According to r2SCAN+D3(BJ), orthorhombic Mg$_6$SbPAs$_2$ [Fmm2] (remark: doubtful: it includes the strain energy of another functional's geometry) has an E$_{mix}$ (ref. Mg$_3$PAs and Mg$_3$SbAs, both Pm) of -2.615 meV/atom.